DFT results

r²SCAN predicts that Zr<sub>6</sub>MnCu [I4/mmm, tetragonal] has an absorption of a small sphere in water (400 to 700 nm) of 16 μm²/μm³ and an absorption of a small sphere in water (700 to 1350 nm) of 4.0 μm²/μm³.
r²SCAN gives ScHfRuRh [F-43m] an absorption of a small sphere in water (400 to 700 nm) of 16 μm²/μm³ and an absorption of a small sphere in water (700 to 1350 nm) of 4.9 μm²/μm³.
r2SCAN+rVV10 predicts that Ni<sub>5</sub>SiTe<sub>2</sub> [I4/mmm, tetragonal] has an absorption of a small sphere in water (400 to 700 nm) of 23 μm²/μm³ and an absorption of a small sphere in water (700 to 1350 nm) of 4.0 μm²/μm³.
r2SCAN+rVV10 predicts that Y<sub>2</sub>SnSe [I4<sub>1</sub>/amd, tetragonal] has an absorption of a small sphere in water (400 to 700 nm) of 17 μm²/μm³ and an absorption of a small sphere in water (700 to 1350 nm) of 6.7 μm²/μm³.
r2SCAN+rVV10 predicts that LaBi<sub>5</sub> [Cmmm, orthorhombic] has an absorption of a small sphere in water (400 to 700 nm) of 11 μm²/μm³ and an absorption of a small sphere in water (700 to 1350 nm) of 2.8 μm²/μm³.
r²SCAN predicts that Zn<sub>2</sub>In<sub>2</sub>Sn [P2/m, monoclinic] has an absorption of a small sphere in water (400 to 700 nm) of 4.8 μm²/μm³ and an absorption of a small sphere in water (700 to 1350 nm) of 1.4 μm²/μm³.
r²SCAN predicts that Mg<sub>2</sub>PdAu [P4/mmm, tetragonal] has an absorption of a small sphere in water (400 to 700 nm) of 24 μm²/μm³ and an absorption of a small sphere in water (700 to 1350 nm) of 1.9 μm²/μm³.
r²SCAN predicts that Pd<sub>8</sub>AuAl<sub>2</sub> [Immm, orthorhombic] has an absorption of a small sphere in water (400 to 700 nm) of 18 μm²/μm³ and an absorption of a small sphere in water (700 to 1350 nm) of 4.5 μm²/μm³.
r²SCAN predicts that Li2Mg2RuPdSn2 [P-4m2] has an absorption of a small sphere in water (400 to 700 nm) of 27 μm²/μm³ and an absorption of a small sphere in water (700 to 1350 nm) of 6.4 μm²/μm³.
r²SCAN predicts that Mg2Ag5Zn [Pbam] has an absorption of a small sphere in water (400 to 700 nm) of 18 μm²/μm³ and an absorption of a small sphere in water (700 to 1350 nm) of 1.0 μm²/μm³.
r²SCAN predicts that Ca<sub>2</sub>Cu<sub>3</sub>AuSn<sub>4</sub> [P-4m2, tetragonal] has an absorption of a small sphere in water (400 to 700 nm) of 21 μm²/μm³ and an absorption of a small sphere in water (700 to 1350 nm) of 5.5 μm²/μm³.
r²SCAN predicts that CaCo<sub>3</sub>Ge<sub>2</sub> [P6/mmm, hexagonal] has an absorption of a small sphere in water (400 to 700 nm) of 19 μm²/μm³ and an absorption of a small sphere in water (700 to 1350 nm) of 6.5 μm²/μm³.
r²SCAN gives HoNi4P2 [P42/mnm] an absorption of a small sphere in water (400 to 700 nm) of 21 μm²/μm³ and an absorption of a small sphere in water (700 to 1350 nm) of 6.4 μm²/μm³.
r²SCAN predicts that La<sub>3</sub>NiSn<sub>7</sub> [Amm2, orthorhombic] has an absorption of a small sphere in water (400 to 700 nm) of 14 μm²/μm³ and an absorption of a small sphere in water (700 to 1350 nm) of 4.6 μm²/μm³.
r²SCAN gives HfZrNiAs [P21/m] an absorption of a small sphere in water (400 to 700 nm) of 14 μm²/μm³ and an absorption of a small sphere in water (700 to 1350 nm) of 6.7 μm²/μm³.
r²SCAN gives Ca<sub>4</sub>IrO<sub>6</sub> [R-3c, rhombohedral] an absorption of a small sphere in water (400 to 700 nm) of 3.4 μm²/μm³ and an absorption of a small sphere in water (700 to 1350 nm) of 0.22 μm²/μm³.